Computed values

When GaNiPdBa (space group R3m) is calculated with GGA-PBEsol, the lowest optical phonon at the zone centre (negative if imaginary) is 52.33 cm⁻¹.